{"formula": "non-crystalline Ga-Zn oxide of metal composition Ga:Zn = 5:1", "case": "O atom (bonded to 3 Ga; 3.68 Å from the defect) at interstitial H (charge -1; as H on metal; nearest metals Ga at 1.5 Å, Ga at 2.0 Å, Ga at 3.2 Å, Zn at 3.3 Å and Ga at 3.6 Å)", "xc": "HSE06 on r2SCAN geometries", "remark": "such values missed their lab check; a learned potential made the glass; usually not the lowest form at this charge; includes a lasting rearrangement of the glass", "¹⁷O NMR quadrupolar coupling parameter C_Q [MHz]": 5.57}
{"formula": "oxygen vacancy (V_O) in amorphous InGaZnO4 quenched at 3 K/ps", "case": "independent structural model 8 with 168 atoms", "xc": "HSE", "remark": "a learned potential made the glass; not checked against measurements; the RPA puts such levels lower in energy; corrected for the glass's own relaxation", "energy of the conduction band minimum relative to the (+2/0) transition level, between each charge state's most favourable site [eV]": -0.24}
{"formula": "amorphous SiO2 with 4.1 OH per nm²", "case": "reaction O-H* + O-Hf(OMe)3* → (O)2Hf(OMe)2* + MeOH (later ligand exchange; following O-H* + Hf(OMe)4 → O-Hf(OMe)3* + MeOH; the grafted Hf is bonded to one O and two OH of the surface), 1.45 nm² cell", "xc": "rev-vdW-DF2//r2SCAN+rVV10", "remark": "r2SCAN+rVV10 missed its lab check on barriers; one patch of a glass that a learned potential made", "energy barrier [eV]": 0.20, "reverse barrier from the adsorbed products [eV]": 0.29, "max(E_j − E_i) over all states i and later states j of the reaction path, including the desorbed state [eV]": 0.62}
{"formula": "Ta at the Mo(110)/TiN(001) coincidence interface", "case": "one solute per 0.84 nm² of interface, lattice-matched at 12:10 surface cells with a 26.2° twist, mismatch strain of -1.9% and -4.1% taken up by TiN", "xc": "r²SCAN", "remark": "not checked against measurements; an idealized interface, with no sites tried inside the TiN", "segregation energy at the most stable site, relative to a substitutional site in bulk Mo (negative = favorable segregation) [eV]": -0.03}
{"formula": "fifth transition state in the aqueous cleavage of the Si-N bond of Si(NH2)2(OH)-NHSiH3 (a cluster model of silicon nitride) by water (helped by H2SO4)", "case": "3 further explicit waters, etchant at 1 mol/L, its parts already together, associative path; at this point: Si-N breaks", "xc": "B3LYP-D4/C-PCM", "Si–N distance to the leaving group [Å]": 3.219, "magnitude of the imaginary wavenumber [cm-1]": 73}
{"formula": "reaction Al(iPr-amd)(CH3)* → Al(CH3)* + iPr-amd* on Al-terminated θ-CuAl2(001)", "case": "iPr-amd: N,N'-diisopropylacetamidinate", "xc": "r2SCAN+rVV10//rev-vdW-DF2", "remark": "the same calculation in rev-vdW-DF2 missed its lab check; the saddle has no imaginary mode on a rigid slab", "activation energy from the adsorbed reactant [eV]": 1.21}
{"formula": "In-doped anatase TiO2 with 2 In substituting for Ti and 1 oxygen vacancy per 16 formula units", "case": "stress-free Pm cell, most stable ordering found, in the frame of the ideal anatase cell with a ≤ b", "xc": "LDA", "remark": "the same calculation in PBEsol on the r2SCAN+rVV10 structure missed its lab check", "high-frequency dielectric constant along a": 6.42, "ε_∞ along b": 6.03, "c-axis electronic dielectric constant": 5.85}
{"formula": "Ge(001)-(2×1)-H surface with the in-plane lattice strained +1.5% from its unstrained value", "case": "reaction H* + H* → H2(g) (recombinative desorption) at the two atoms of one dimer (Ge-H and Ge-H), surface supercell of 2.64 nm²", "xc": "HSE06-D3(BJ)//r2SCAN+rVV10", "remark": "not checked against measurements", "reaction energy to the separated products [eV]": 1.40, "reaction energy with products still adsorbed [eV]": 1.32, "desorption energy of the gas-phase product [eV]": 0.08}
{"formula": "Ti-doped m-ZrO2 (P21/c), 6.25 cat% Ti", "case": "on a (001) polar-phase template at +3% epitaxial strain, in its own energetically favored orientation, one Zr30Ti2O64 quasirandom configuration", "xc": "HSE06 on r2SCAN+rVV10 geometries", "remark": "not checked against measurements", "computed VBM–CBM gap (counting any defect levels) [eV]": 4.72}
{"formula": "La1 Ni9 Si2", "sg": "I4_1/amd", "case": "at the r2SCAN equilibrium geometry", "xc": "PBEsol + Boltzmann transport with a constant relaxation time", "remark": "the same calculation in r2SCAN missed its lab check on Hall coefficients for a constant mean free path; so anisotropic that a polycrystal's value can lie far from the mean", "ordinary R_H at 295 K (H ∥ a, low-field limit, negative if electron-like) [×10⁻¹⁰ m³/C]": 0.894, "low-field ordinary Hall coefficient R_H at 295 K for B ∥ c [×10⁻¹⁰ m³/C]": -3.72, "directionally averaged low-field Hall coefficient R_0 at T = 295 K [×10⁻¹⁰ m³/C]": -0.643}
{"formula": "fragmentation of gaseous MoF3Cl⁺ to MoF3⁺ and a neutral Cl atom", "xc": "ωB97M-V//ωB97X-D3(BJ)", "remark": "not checked against measurements", "reaction energy for dissociation at 0 K [eV]": 3.39}
{"formula": "wurtzite AlN", "sg": "P6_3mc", "case": "point defect Se_N, net charge +1 e", "xc": "r²SCAN", "smallest eigenvalue of the on-site force-constant matrix of Se [eV/Å²]": 18.7, "Se self-force constant in the principal direction of intermediate stiffness [eV/Å²]": 20.0, "on-site force constant of Se along the stiffest direction [eV/Å²]": 20.0}
{"formula": "an extra C atom in amorphous Ru50Ta50", "case": "mean over cells, without zero-point energy", "xc": "r²SCAN", "remark": "not checked against measurements; a learned potential made the glass", "solution energy at the most stable site (per atom, from diamond) [eV]": -0.94}
{"formula": "Be2 Ta3", "sg": "P4/mbm", "xc": "HSE", "remark": "not checked against measurements", "spin-summed Fermi surface area [Å⁻²]": 31.8, "Fermi velocity averaged over the Fermi surface [×10⁵ m/s]": 5.37, "DOS at E_F [states/(eV atom)]": 0.558}
{"formula": "TiN (100), bare", "case": "RuO4 adsorbed on a full inhibitor layer of pyridine (bound by pyridine → C5H4N* + ½ H2; 4.5 per nm²), less one molecule per cell,, supercell area of 1.78 nm²", "xc": "transition-state theory on r2SCAN+rVV10", "remark": "not checked against measurements; its electronic state is in doubt; with estimated vibrations", "molecular desorption activation energy from the local Arrhenius slope at 250 °C [eV]": 5.67, "lg(A/s⁻¹) for desorption of the undissociated molecule, T = 250 °C": 17.8, "log10 of the molecular desorption rate constant in s⁻¹ at 150 °C": -49.7, "log10 of the molecular desorption rate constant in s⁻¹ at 250 °C": -36.8, "log10 of the molecular desorption rate constant in s⁻¹ at 350 °C": -28.1}
{"formula": "BN", "sg": "F-43m", "case": "interstitial Mo", "xc": "HSE", "remark": "a lower state may be missing; not converged with the cell's size; this method missed its lab check on levels", "ZPL (e⁻ capture at q = +1) [eV]": 3.55, "d_FC (electron capture, initial charge state +1) [eV]": 0.53, "avg. phonon energy (e⁻ capture at q = +1) [meV]": 138, "lower bound to the Huang-Rhys S factor for electron capture at a centre in charge state +1": 3.8, "classical barrier for nonradiative electron capture in the +1 charge state [eV]": 4.31, "vertical emission energy for radiative electron capture by the +1 state [eV]": 3.02}
{"formula": "Ga on Te's site in free-standing monolayer 2H-MoTe2", "xc": "HSE", "highest thermodynamically stable charge state [e]": 0.00, "stable charge state, min. [e]": -1}
{"formula": "corundum (Al2O3)", "case": "point defect Ag_Al, net charge -2, off-centre Ag in the optimised geometry", "xc": "r²SCAN", "d(Ag–O) for the 3 closest O neighboring Ag or its starting site [Å]": 2.08, "longitudinal force constant between Ag and each of the 3 nearest O atoms neighboring it or its starting site [eV/Å²]": 11.2, "interatomic distance between Ag and the 4th through 6th closest of the oxygen atoms adjacent to it or to its unrelaxed position [Å]": 2.53, "k_stretch(Ag–O) for the 4th–6th closest O to Ag among those adjacent to it or to its initial site [eV/Å²]": 2.2}
{"formula": "bare NiSi(010), in the setting Pnma, whose b is the shortest axis", "case": "surface Si atom (bonded to 4 Ni and Si, and to Cl and Mo of the adsorbate; level with the adsorbate-free surface's top heavy atom) beside intact adsorbed MoCl5, coverage 0.89 per nm²", "xc": "RPBE ΔSCF on r2SCAN+rVV10 geometries", "remark": "its lab check passed, but had no case like this; the thin slab distorts; the surface is metastable, as it has a lower form; partly dissociated, with a bond stretched by over 18%; at best metastable, as a reacted form is lower", "silicon 2p3/2 electron binding energy below the Fermi level after calibration against a single experimental peak [eV]": 100.09, "Si 2p3/2 CLS relative to the substrate component [eV]": 0.41}
{"formula": "m-HfO2", "case": "point defect Ti_i, charge +3, spin 1/2, about C1 symmetry, nucleus: Ti with 6 O at 1.89 to 2.67 Å and 2 Hf at 2.57 to 2.69 Å, part of the defect and with the most spin", "xc": "DD-PBE0 on HSE06 geometries", "remark": "transition-metal guests' couplings missed their lab check; the orbital term is left out, and may be large", "⁴⁷Ti anisotropic hyperfine coupling b (A∥ = a + 2b) [MHz]": 11.2}
{"formula": "cubic RhSi", "sg": "P2_13", "case": "at the r2SCAN equilibrium geometry", "xc": "HSE", "ballistic conductance per unit area across the (001) plane [×10¹⁵ S/m²]": 0.0782, "ballistic conductance per unit area across the (110) plane [×10¹⁵ S/m²]": 0.0803, "ballistic conductance per unit area across the (111) plane [×10¹⁵ S/m²]": 0.0812}
{"formula": "an O vacancy with added 2 H near the interface of amorphous HfO2 on amorphous InGaZnO4", "case": "2.4 Å into the amorphous InGaZnO4 from interface 1", "xc": "r²SCAN", "remark": "one site in one model; includes a wider rearrangement of the stack; a lower structure may be missing; the passivant doesn't stay bonded at the defect; not checked against measurements", "E_B (bound if positive) relative to 2 separate interstitial H atoms at 5.8 Å in a-InGaZnO4, for E_F = E_VBM(a-InGaZnO4) [eV]": -0.51, "dissociation energy into 2 separate interstitial H atoms 5.8 Å into amorphous InGaZnO4 (positive if bound), Fermi level at midgap in amorphous InGaZnO4 [eV]": -0.51, "energy gained by binding 2 separate interstitial H atoms from 5.8 Å into a-InGaZnO4 (positive if bound), E_F at the bottom of the a-InGaZnO4 conduction band [eV]": -0.51}
{"formula": "aqueous [Pt(C2H4NO2)(H2O)2]⁺", "case": "square planar, singlet, ligand bound by 1 amine N and 1 carboxyl O; ligand, in any protonation state: glycinate", "xc": "ωB97M-V/SMD//B3LYP-D4 with 12 explicit outer waters", "total charge on the outer waters from IAO population analysis [e]": 0.28}
{"formula": "the reaction CuCl* → Cu* + Cl* on Cu(111)", "xc": "harmonic transition-state theory on optB88-vdW//rev-vdW-DF2", "remark": "the same calculation in rev-vdW-DF2 missed its lab check on barriers; it probably has a faster way to split", "log10(k_f/s⁻¹) at 200 °C": 10.5, "log10(k_f/s⁻¹) at 300 °C": 10.8, "log10(k_f/s⁻¹) at 400 °C": 11.0, "lg(k_rev/s⁻¹) at 300 °C, site-normalised, unit coverages": 11.5, "log10 of the reactive sticking coefficient at 300 °C": 0.0}